CO₂ dissociation to CO + O on Ir(111) with 7.8 preadsorbed CO per nm², 1.03 nm² surface supercell | optB88-vdW//rev-vdW-DF2 (remark: the same calculation in rev-vdW-DF2 missed its lab check on clean surfaces' barriers; the layer rearranges into a higher form than its reference, and a lower one may exist) | activation barrier relative to the adsorbed reactant: 1.06 eV | reverse barrier referenced to the products adsorbed separately: 1.01 eV | transition-state energy referenced to the vapour-phase reactant: 0.81 eV | ETS(covered) − ETS(clean), both relative to the gas phase: 0.49 eV
reaction RuO(chd)* → Ru(chd)* + O* on Ru(10-15) precovered with 11.8 O per nm², 1.35 nm² cell, chd: 1,3-cyclohexadiene | rev-vdW-DF2 (remark: this method missed its lab check on clean surfaces' barriers; the layer rearranges into a higher form than its reference, and a lower one may exist; an adsorbed state may be short-lived; the search may have missed a lower arrangement of the layer) | activation barrier relative to the adsorbed reactant: 0.10 eV
dissociation of adsorbed CH₂CC into adsorbed CHCC and H on the Al/Ru-terminated RuAl(110) surface | RPBE//rev-vdW-DF2 | activation barrier relative to the adsorbed reactant: 0.56 eV
Mo((CH₃)₃CN)2Cl₂* -> Mo((CH₃)₃CN)Cl₂* + (CH₃)₃CN* on Mo(110) with 6.8×10¹⁴ Cl cm⁻² preadsorbed, 1.75 nm² surface supercell | optB88-vdW//rev-vdW-DF2 (remark: the same calculation in rev-vdW-DF2 missed its lab check on clean surfaces' barriers; a ligand has nearly left the adsorbed molecule) | activation barrier relative to the adsorbed reactant: 0.74 eV
dissociation of adsorbed CH₃CH₂I into adsorbed CH₃CHI and H on PF₃-precovered Rh(111) (3.0 PF₃ per nm²), 1.01 nm² surface supercell | RPBE//rev-vdW-DF2 (remark: the barrier may be too high, as the path starts above the reactants' lowest state; only an estimate, as no saddle converged; a reactant or product has no intact minimum; further bonds break past the saddle) | activation barrier relative to the adsorbed reactant: 1.36 eV